{"compound": "SrThBr6", "space_group": "Pmma", "method": "r2SCAN+rVV10", "field gradient Vzz (Sr) [×10²¹ V/m²]": 2.51, "field gradient's asymmetry (Sr)": 0.40, "quadrupole coupling size (Sr) [MHz]": 18.5, "highest NQR line (Sr) [MHz]": 3.04, "field gradient Vzz (Th) [×10²¹ V/m²]": 15.3, "field gradient's asymmetry (Th)": 0.63}
{"compound": "defect chalcopyrite CoGa2S4", "method": "r2SCAN", "field gradient Vzz (Co) [×10²¹ V/m²]": 1.39, "field gradient's asymmetry (Co)": 0.01, "quadrupole coupling size (Co) [MHz]": 14.1, "highest NQR line (Co) [MHz]": 3.02, "field gradient Vzz (S) [×10²¹ V/m²]": -9.79, "field gradient's asymmetry (S)": 0.58}
{"compound": "HfMoAl", "space_group": "Imma", "method": "r2SCAN", "field gradient Vzz (Hf) [×10²¹ V/m²]": -8.19, "field gradient's asymmetry (Hf)": 0.30, "quadrupole coupling size (Hf) [MHz]": 667, "highest NQR line (Hf) [MHz]": 142, "field gradient Vzz (Mo) [×10²¹ V/m²]": 3.46, "field gradient's asymmetry (Mo)": 0.14}
{"compound": "Na3NpSb3Se8", "space_group": "R-3m", "method": "r2SCAN+rVV10", "field gradient Vzz (Na) [×10²¹ V/m²]": -0.15, "field gradient's asymmetry (Na)": 0.19, "quadrupole coupling size (Na) [MHz]": 0.376, "highest NQR line (Na) [MHz]": 0.189, "field gradient Vzz (Sb) [×10²¹ V/m²]": -2.52, "field gradient's asymmetry (Sb)": 0.54}
{"compound": "Y2GaSbO7", "space_group": "Imma", "method": "r2SCAN", "field gradient Vzz (Ga) [×10²¹ V/m²]": -5.80, "field gradient's asymmetry (Ga)": 0.71, "quadrupole coupling size (Ga) [MHz]": 24.0, "highest NQR line (Ga) [MHz]": 12.9, "field gradient Vzz (Sb) [×10²¹ V/m²]": 13.7, "field gradient's asymmetry (Sb)": 0.31}
{"compound": "Rb2K2BeP2", "space_group": "R-3m", "method": "r2SCAN+rVV10", "field gradient Vzz (P) [×10²¹ V/m²]": -2.08, "field gradient's asymmetry (P)": 0.00}
{"compound": "YMn9Si4", "space_group": "I4/mcm", "method": "r2SCAN", "field gradient Vzz (Y) [×10²¹ V/m²]": 1.54, "field gradient's asymmetry (Y)": 0.00, "field gradient Vzz (Si) [×10²¹ V/m²]": -2.33, "field gradient's asymmetry (Si)": 0.79}
{"compound": "Ni3Te2", "space_group": "Ibam", "method": "r2SCAN", "field gradient Vzz (Te) [×10²¹ V/m²]": -6.72, "field gradient's asymmetry (Te)": 0.70}
{"compound": "Ra2GdAg5S6", "space_group": "C2/m", "method": "r2SCAN", "field gradient Vzz (Ra) [×10²¹ V/m²]": -5.44, "field gradient's asymmetry (Ra)": 0.86, "field gradient Vzz (Gd) [×10²¹ V/m²]": 6.13, "field gradient's asymmetry (Gd)": 0.48, "quadrupole coupling size (Gd) [MHz]": 188, "highest NQR line (Gd) [MHz]": 97.6}
{"compound": "filled skutterudite PrRu4As12", "method": "r2SCAN", "field gradient Vzz (Pr) [×10²¹ V/m²]": 0.00, "field gradient Vzz (Ru) [×10²¹ V/m²]": 6.71, "field gradient's asymmetry (Ru)": 0.00, "quadrupole coupling size (Ru) [MHz]": 74.6, "highest NQR line (Ru) [MHz]": 22.4, "field gradient Vzz (As) [×10²¹ V/m²]": -14.1}
{"compound": "NiCuSn2", "space_group": "P-3m1", "method": "r2SCAN", "field gradient Vzz (Ni) [×10²¹ V/m²]": -2.80, "field gradient's asymmetry (Ni)": 0.00, "quadrupole coupling size (Ni) [MHz]": 11.0, "highest NQR line (Ni) [MHz]": 5.49, "field gradient Vzz (Cu) [×10²¹ V/m²]": -5.48, "field gradient's asymmetry (Cu)": 0.00}
{"compound": "SrPdTeO6", "space_group": "P312", "method": "r2SCAN", "field gradient Vzz (O) [×10²¹ V/m²]": -12.7, "field gradient's asymmetry (O)": 0.64, "quadrupole coupling size (O) [MHz]": 7.89, "highest NQR line (O) [MHz]": 2.22}
{"compound": "AgInZrSe3", "space_group": "P2_1/m", "method": "r2SCAN+rVV10", "field gradient Vzz (Ag) [×10²¹ V/m²]": -0.89, "field gradient's asymmetry (Ag)": 0.21, "field gradient Vzz (In) [×10²¹ V/m²]": 2.65, "field gradient's asymmetry (In)": 0.53, "quadrupole coupling size (In) [MHz]": 49.5, "highest NQR line (In) [MHz]": 8.07}
{"compound": "KNa2AsBr6", "space_group": "R3", "method": "r2SCAN+rVV10", "field gradient Vzz (K) [×10²¹ V/m²]": 0.45, "field gradient's asymmetry (K)": 0.00, "quadrupole coupling size (K) [MHz]": 0.654, "highest NQR line (K) [MHz]": 0.327, "field gradient Vzz (As) [×10²¹ V/m²]": -0.36, "field gradient's asymmetry (As)": 0.00}
{"compound": "Pb4P6N12S", "space_group": "I-43m", "method": "r2SCAN", "field gradient Vzz (Pb) [×10²¹ V/m²]": -15.2, "field gradient's asymmetry (Pb)": 0.00, "field gradient Vzz (P) [×10²¹ V/m²]": -1.22, "field gradient's asymmetry (P)": 0.00, "field gradient Vzz (N) [×10²¹ V/m²]": 6.09, "field gradient's asymmetry (N)": 0.17}
{"compound": "LaZnAsN", "space_group": "R3m", "method": "r2SCAN", "field gradient Vzz (La) [×10²¹ V/m²]": 17.7, "field gradient's asymmetry (La)": 0.00, "quadrupole coupling size (La) [MHz]": 88.3, "highest NQR line (La) [MHz]": 18.9, "field gradient Vzz (Zn) [×10²¹ V/m²]": -8.64, "field gradient's asymmetry (Zn)": 0.00}
{"compound": "Cs2ScTe3", "space_group": "Cmcm", "method": "r2SCAN+rVV10", "field gradient Vzz (Cs) [×10²¹ V/m²]": 4.31, "field gradient's asymmetry (Cs)": 0.40, "quadrupole coupling size (Cs) [MHz]": 0.357, "highest NQR line (Cs) [MHz]": 0.075, "field gradient Vzz (Sc) [×10²¹ V/m²]": 1.72, "field gradient's asymmetry (Sc)": 0.11}
{"compound": "Ca2Ag3InGa4", "space_group": "P-4m2", "method": "r2SCAN", "field gradient Vzz (Ca) [×10²¹ V/m²]": 1.46, "field gradient's asymmetry (Ca)": 0.22, "quadrupole coupling size (Ca) [MHz]": 1.44, "highest NQR line (Ca) [MHz]": 0.306, "field gradient Vzz (In) [×10²¹ V/m²]": -4.05, "field gradient's asymmetry (In)": 0.00}
{"compound": "Ta2RuRh", "space_group": "I4/mmm", "method": "r2SCAN", "field gradient Vzz (Ta) [×10²¹ V/m²]": 1.86, "field gradient's asymmetry (Ta)": 0.00, "quadrupole coupling size (Ta) [MHz]": 143, "highest NQR line (Ta) [MHz]": 30.5, "field gradient Vzz (Ru) [×10²¹ V/m²]": 1.06, "field gradient's asymmetry (Ru)": 0.00}
{"compound": "V5CrGe2", "space_group": "P-4m2", "method": "r2SCAN", "field gradient Vzz (Cr) [×10²¹ V/m²]": 1.09, "field gradient's asymmetry (Cr)": 0.00, "quadrupole coupling size (Cr) [MHz]": 3.95, "highest NQR line (Cr) [MHz]": 1.97, "field gradient Vzz (Ge) [×10²¹ V/m²]": 1.16, "field gradient's asymmetry (Ge)": 0.65}
{"compound": "AgCoPuCl6", "space_group": "P-31c", "method": "r2SCAN+U", "field gradient Vzz (Cl) [×10²¹ V/m²]": -7.88, "field gradient's asymmetry (Cl)": 0.74, "quadrupole coupling size (Cl) [MHz]": 15.6, "highest NQR line (Cl) [MHz]": 8.46}
{"compound": "BaAgBiSe3", "space_group": "P2_1/m", "method": "r2SCAN+rVV10", "field gradient Vzz (Ag) [×10²¹ V/m²]": 2.55, "field gradient's asymmetry (Ag)": 0.08, "field gradient Vzz (Ba) [×10²¹ V/m²]": 4.17, "field gradient's asymmetry (Ba)": 0.46, "quadrupole coupling size (Ba) [MHz]": 23.8, "highest NQR line (Ba) [MHz]": 12.3}
{"compound": "Mn3Cr2Sb(PO4)6", "space_group": "P1", "method": "r2SCAN+U", "field gradient Vzz (Sb) [×10²¹ V/m²]": 2.48, "field gradient's asymmetry (Sb)": 0.77, "quadrupole coupling size (Sb) [MHz]": 32.6, "highest NQR line (Sb) [MHz]": 8.96}
{"compound": "Ba2Sr6PdAu", "space_group": "Fm-3m", "method": "r2SCAN", "field gradient Vzz (Ba) [×10²¹ V/m²]": 0.00, "field gradient Vzz (Sr) [×10²¹ V/m²]": -6.85, "field gradient's asymmetry (Sr)": 0.00, "quadrupole coupling size (Sr) [MHz]": 50.5, "highest NQR line (Sr) [MHz]": 8.42, "field gradient Vzz (Pd) [×10²¹ V/m²]": 0.00}
{"compound": "Y6P3SeS2", "space_group": "C2/m", "method": "r2SCAN", "field gradient Vzz (Se) [×10²¹ V/m²]": -1.28, "field gradient's asymmetry (Se)": 0.80, "field gradient Vzz (S) [×10²¹ V/m²]": -0.49, "field gradient's asymmetry (S)": 0.49, "quadrupole coupling size (S) [MHz]": 0.817, "highest NQR line (S) [MHz]": 0.425}
{"compound": "Pt5As", "space_group": "C2/m", "method": "r2SCAN", "field gradient Vzz (As) [×10²¹ V/m²]": 2.61, "field gradient's asymmetry (As)": 0.70, "quadrupole coupling size (As) [MHz]": 19.7, "highest NQR line (As) [MHz]": 10.6}
{"compound": "MgF2·2H2O", "space_group": "C2/m", "method": "r2SCAN+rVV10", "field gradient Vzz (Mg) [×10²¹ V/m²]": 0.97, "field gradient's asymmetry (Mg)": 0.23, "quadrupole coupling size (Mg) [MHz]": 4.66, "highest NQR line (Mg) [MHz]": 1.38, "field gradient Vzz (O) [×10²¹ V/m²]": -14.8, "field gradient's asymmetry (O)": 0.70}
{"compound": "Ga2SeO6", "space_group": "P4_2/mnm", "method": "r2SCAN", "field gradient Vzz (Ga) [×10²¹ V/m²]": -1.90, "field gradient's asymmetry (Ga)": 0.23, "quadrupole coupling size (Ga) [MHz]": 7.84, "highest NQR line (Ga) [MHz]": 3.95, "field gradient Vzz (Se) [×10²¹ V/m²]": 3.68, "field gradient's asymmetry (Se)": 0.01}
{"compound": "Ga2P3O9F3", "space_group": "P6_3/m", "method": "r2SCAN", "field gradient Vzz (F) [×10²¹ V/m²]": 17.0, "field gradient's asymmetry (F)": 0.03}
{"compound": "SrPbF4", "space_group": "P4/mmm", "method": "r2SCAN", "field gradient Vzz (F) [×10²¹ V/m²]": -1.16, "field gradient's asymmetry (F)": 0.95}
{"compound": "La2RhPd3Sn2", "space_group": "P3m1", "method": "r2SCAN", "field gradient Vzz (Rh) [×10²¹ V/m²]": 6.66, "field gradient's asymmetry (Rh)": 0.00}
{"compound": "V2FePd5", "space_group": "Pbam", "method": "r2SCAN", "field gradient Vzz (V) [×10²¹ V/m²]": -1.25, "field gradient's asymmetry (V)": 0.60, "quadrupole coupling size (V) [MHz]": 1.58, "highest NQR line (V) [MHz]": 0.325, "field gradient Vzz (Fe) [×10²¹ V/m²]": 1.19, "field gradient's asymmetry (Fe)": 0.09}